Simulation summary

At the DD-PBE0 on HSE06 geometries level, Ca on Ga's site next to Cd on Ga's site in wurtzite GaN (P63mc) (charge -1, spin 1/2, about Cs symmetry, nucleus: Ga with 4 N at 1.90 to 1.96 Å, 3.55 Å from the atom with the most spin, mean of 2 alike) (remark: the isotropic part lacks core polarization) shows an isotropic hyperfine parameter a(⁶⁹Ga) of -10.3 MHz and a ⁶⁹Ga anisotropic hyperfine parameter b (A∥ = a + 2b) of 0.35 MHz.

According to HSE, Ti on Ga's site next to a vacancy of Ga in β-Ga2O3 (C2/m) (charge +1, spin 1/2, on the Ga site with 4 O at a mean 1.84 Å and the Ga site with 4 O at a mean 1.84 Å, about C2 symmetry, nucleus: Ga with 6 O at 1.91 to 2.09 Å, 4.48 Å from the atom with the most spin, mean of 2 alike) (remark: the ground state is unsure; may be spin-contaminated; the isotropic part lacks core polarization) has an isotropic hyperfine parameter a(⁶⁹Ga) of 33.1 MHz and a ⁶⁹Ga anisotropic hyperfine parameter b (A∥ = a + 2b) of -0.17 MHz.

At the r2SCAN on HSE06 geometries level, the selenium–vacancy complex (SeAs–VGa) in zinc-blende GaAs (charge -1, spin 1/2, about Cs symmetry, nucleus: Ga with 4 As at 2.46 to 2.50 Å, 2.47 Å from the atom with the most spin, mean of 2 alike) (remark: probably depends on the cell's size; the isotropic part lacks core polarization; in a test radical the isotropic part was over 25% off the all-electron value) shows an isotropic hyperfine parameter a(⁶⁹Ga) of 25.2 MHz and a ⁶⁹Ga anisotropic hyperfine parameter b (A∥ = a + 2b) of 9.73 MHz.